Computed values

tantalum diselenide, 2D sheet, uniaxial Δa/a_0 = +1.5%, with a the shortest lattice vector by DFT-PBE → density of states within about 0.2 eV of the Fermi energy 0.809 states/eV per atom, elastic strain energy 2.032 meV per atom, 2D uniaxial stress σ (positive in tension) 1.223 N/m
Ti2CdPb (space group Pmmm), +1.5% biaxial strain in the (001) plane by r²SCAN+rVV10 → density of states within about 0.2 eV of the Fermi energy 0.717 states/eV per atom, mean magnitude of the group velocity on the Fermi surface 3.520 10⁵ m/s, elastic strain energy 4.925 meV per atom, mean biaxial stress (tension positive) 2.832 GPa
Mo2Re (space group Fmmm), -1% biaxial strain parallel to (001) by DFT-PBEsol → density of states within about 0.2 eV of the Fermi energy 0.866 states/eV per atom, mean magnitude of the group velocity on the Fermi surface 6.619 10⁵ m/s, elastic strain energy 4.948 meV per atom, mean biaxial stress (tension positive) -5.239 GPa
Cu3Au-type Ni3Pt by r²SCAN+rVV10 → density of states within about 0.2 eV of the Fermi energy 1.242 states/eV per atom, spin polarization P close to the Fermi level -76.43 %, largest local spin magnetic moment μ_spin 0.822 μB
WHfSTe3 (space group P3m1) by rev-vdW-DF2 → density of states within about 0.2 eV of the Fermi energy 0.353 states/eV per atom
FeMn (space group P4/mmm), uniaxially strained by +0.8% along [001] by DFT-PBEsol (remark: doubtful) → density of states within about 0.2 eV of the Fermi energy 1.480 states/eV per atom, mean magnitude of the group velocity on the Fermi surface 3.289 10⁵ m/s, elastic strain energy 0.557 meV per atom, σ (uniaxial, tension positive) 2.401 GPa
CoHf2Pt3Si4 (space group C222) by LAK → density of states within about 0.2 eV of the Fermi energy 0.418 states/eV per atom, spin polarization P close to the Fermi level 9.71 %, largest local spin magnetic moment μ_spin 1.288 μB
Hf2TaSe6 (space group P-3m1) by rev-vdW-DF2 → density of states within about 0.2 eV of the Fermi energy 0.301 states/eV per atom
Cu3In2Ni3 (space group R3m), pressurized to 3 GPa by r²SCAN+rVV10 → density of states within about 0.2 eV of the Fermi energy 0.510 states/eV per atom
Ta3W5 (space group Pmmm) by DFT-PBEsol → density of states within about 0.2 eV of the Fermi energy 0.498 states/eV per atom
NbSe4W (space group P-6m2) by DFT (LDA) → density of states within about 0.2 eV of the Fermi energy 0.469 states/eV per atom
CrN2Nb (space group P-6m2) by DFT-PBE → density of states within about 0.2 eV of the Fermi energy 0.593 states/eV per atom, mean magnitude of the group velocity on the Fermi surface 2.191 10⁵ m/s, largest local spin magnetic moment μ_spin 0.724 μB
Al2B2MnV (space group Amm2) by DFT-PBE → density of states within about 0.2 eV of the Fermi energy 0.429 states/eV per atom, spin polarization P close to the Fermi level 31.56 %, largest local spin magnetic moment μ_spin 0.830 μB
Ru3Sb4 (space group C2/m), +2.25% uniaxial strain along [010] by DFT-PBE → density of states within about 0.2 eV of the Fermi energy 0.585 states/eV per atom
C2FTi3 (space group P-4m2), under +2.25% shear between [100] and [001] by DFT-PBEsol → density of states within about 0.2 eV of the Fermi energy 0.884 states/eV per atom, elastic strain energy 1.174 meV per atom, shear stress τ 1.480 GPa
CoNiPd2 (space group P-6m2) by DFT-PBEsol (remark: doubtful) → density of states within about 0.2 eV of the Fermi energy 1.342 states/eV per atom, spin polarization P close to the Fermi level -77.37 %
CrB-type PtTh by LDA (VWN) → density of states within about 0.2 eV of the Fermi energy 0.695 states/eV per atom, mean magnitude of the group velocity on the Fermi surface 5.181 10⁵ m/s
orthorhombic nickel monosilicide (space group Pnma), uniaxially strained by +2% along [001] by DFT (LDA) → density of states within about 0.2 eV of the Fermi energy 0.311 states/eV per atom
AlCoNiPt (space group Pmmm) by DFT-PBEsol → density of states within about 0.2 eV of the Fermi energy 1.028 states/eV per atom, mean magnitude of the group velocity on the Fermi surface 2.380 10⁵ m/s, spin polarization P close to the Fermi level -57.30 %, largest local spin magnetic moment μ_spin 1.223 μB, free-carrier plasma energy averaged over all directions 4.353 eV, direction-averaged ρλ 8.666 10⁻¹⁶ Ω m²
TiTa2NbC4 (space group C2/m) by LDA (VWN) → density of states within about 0.2 eV of the Fermi energy 0.333 states/eV per atom
Ba2NbTiO6 (space group P4/mmm), +6.75% shear strain between [100] and [001] by DFT-PBE → density of states within about 0.2 eV of the Fermi energy 0.223 states/eV per atom
N2NbTi (space group P4/mmm), uniaxially strained by -1% along [110] by DFT-PBE → density of states within about 0.2 eV of the Fermi energy 0.448 states/eV per atom, mean magnitude of the group velocity on the Fermi surface 8.108 10⁵ m/s, elastic strain energy 2.245 meV per atom, σ (uniaxial, tension positive) -6.500 GPa
SSe4Sn3Te (space group P3m1) by optB88-vdW → density of states within about 0.2 eV of the Fermi energy 0.194 states/eV per atom
Mg3Se2SnTe2 (space group Pmmm) by DFT-PBE → density of states within about 0.2 eV of the Fermi energy 0.064 states/eV per atom
CuMg2S4Zn (space group P4mm) by DFT-r2SCAN → density of states within about 0.2 eV of the Fermi energy 0.361 states/eV per atom
L12 MgAg3 (space group Pm-3m) by PBE+SOC → density of states within about 0.2 eV of the Fermi energy 0.290 states/eV per atom, mean magnitude of the group velocity on the Fermi surface 12.19 10⁵ m/s
N3Ta2Zr (space group P-6) by DFT-PBE → density of states within about 0.2 eV of the Fermi energy 0.231 states/eV per atom
STaTe3W (space group P3m1), pressurized to 6 GPa by rev-vdW-DF2 → density of states within about 0.2 eV of the Fermi energy 0.841 states/eV per atom
Nb5Ti2 (space group C2/m), +1% biaxial strain parallel to (001) by DFT-PBE → density of states within about 0.2 eV of the Fermi energy 1.603 states/eV per atom, elastic strain energy 2.040 meV per atom, mean biaxial stress (tension positive) 1.814 GPa
PdSe4Zr (space group P2/m), uniaxially strained by -2.4% along [001] by DFT (LDA) → density of states within about 0.2 eV of the Fermi energy 0.335 states/eV per atom, elastic strain energy 2.399 meV per atom, σ (uniaxial, tension positive) -1.378 GPa
L12 Pd3Ti (space group Pm-3m), lattice parameters set to TiZn3 values by DFT-PBE (remark: doubtful) → density of states within about 0.2 eV of the Fermi energy 0.370 states/eV per atom, mean magnitude of the group velocity on the Fermi surface 2.373 10⁵ m/s
ScHf2Nb (space group Pmm2), -1% biaxial strain in the (001) plane by DFT-PBEsol → density of states within about 0.2 eV of the Fermi energy 0.961 states/eV per atom, mean magnitude of the group velocity on the Fermi surface 2.861 10⁵ m/s, elastic strain energy 2.454 meV per atom, mean biaxial stress (tension positive) -1.777 GPa